SiSeF8 (P-42_1m, #113) | r2SCAN+rVV10 | mean atomic volume: 16.1 A^3/atom
CuFeScIrO5 (P3m1, #156) | r2SCAN | magnetic moment: 0.00 μB per atom
CaRu2O5 (P21/c) | r2SCAN | mass density: 6.15 g/cm^3 | signed distance to the hull of all other phases (positive above): 56 meV per atom | E_coh per atom: 5.30 eV/atom | total DOS at the Fermi energy: 0.25 per eV per atom
anti-Ruddlesden–Popper Ca4As2O (I4/mmm, #139) | r2SCAN+rVV10 | E_f: -1.98 eV/atom
Ca3Bi2O (Cmcm) | r2SCAN+rVV10 | mean atomic volume: 26.3 A^3/atom
Sc3Sn4B (I-4m2) | r2SCAN | mean atomic volume: 22.9 A^3/atom
ferrosoferric oxide (R-3, #148) | r2SCAN+U | maximum atomic magnetic moment μ_max: 3.71 Bohr magnetons | magnetization: 0.00 T | magnetic energy difference ΔE = E_other − E_FM (lowest-energy other order): -234 meV per magnetic atom; vs measured: Fe3O4 (Fd-3m): ordered moment 3.7 μB (powder, for Fe, 298 K, B (octahedral) site, room temperature uncertain); Fe3O4 (magnetite, Fd-3m): saturation magnetisation 0.603 T (298 K)
NiSc2SbO6 (P1, #1) | r2SCAN+U+rVV10 | magnetic moment: 0.00 μB per atom